Calculated properties

cubic diamond (C), Be–Sn defect pair (Be_C–Sn_C), charge +1, spin 1/2, about Cs symmetry, nucleus: Sn with 6 C at 1.97 to 2.28 Å and 1 Be at 2.08 Å, part of the defect, 2.0 Å from the atom with the most spin
functional: DD-PBE0 on HSE06 geometries
remark: the isotropic part lacks core polarization
isotropic ¹¹⁹Sn hyperfine coupling a: 674 MHz
axial ¹¹⁹Sn hyperfine coupling b (A∥ = a + 2b): -77.1 MHz

rutile SnO2 (P42/mnm, no. 136), Y-on-Sn substitution (Y_Sn), charge 0, spin 1/2, about Cs symmetry, nucleus: Sn with 6 O at 2.06 to 2.08 Å, 3.63 Å from the atom with the most spin
functional: DD-PBE0 on HSE06 geometries
remark: the isotropic part lacks core polarization
isotropic ¹¹⁹Sn hyperfine coupling a: 13.4 MHz
axial ¹¹⁹Sn hyperfine coupling b (A∥ = a + 2b): -0.46 MHz

Si, Sn–Ni defect pair (Sn_Si–Ni_i), charge +1, spin 1/2, about Cs symmetry, nucleus: Sn with 4 Si at 2.51 to 2.66 Å and 1 Ni at 2.52 Å, part of the defect, 2.52 Å from the atom with the most spin
functional: HSE06
remark: sensitive to the k-mesh; the isotropic part lacks core polarization
isotropic ¹¹⁹Sn hyperfine coupling a: -51.4 MHz
axial ¹¹⁹Sn hyperfine coupling b (A∥ = a + 2b): -122 MHz

GaN, Sn–vacancy defect pair (Sn_Ga–V_Ga), charge +1, spin 3/2, about Cs symmetry, nucleus: Sn with 4 N at 1.99 to 2.08 Å, part of the defect, 4.67 Å from the atom with the most spin
functional: HSE06
remark: the ground state is unsure; the isotropic part lacks core polarization
isotropic ¹¹⁹Sn hyperfine coupling a: 16.1 MHz
axial ¹¹⁹Sn hyperfine coupling b (A∥ = a + 2b): 0.65 MHz

α-quartz SiO2 (P3221, no. 154), Al–Sn defect pair (Al_Si–Sn_Si), charge 0, spin 1/2, about C1 symmetry, nucleus: Sn with 4 O at 1.89 to 1.98 Å, part of the defect, 1.98 Å from the atom with the most spin
functional: HSE06
remark: HSE06, which gave the structure, may spread the hole too far; the isotropic part lacks core polarization
isotropic ¹¹⁹Sn hyperfine coupling a: 310 MHz
axial ¹¹⁹Sn hyperfine coupling b (A∥ = a + 2b): 8.94 MHz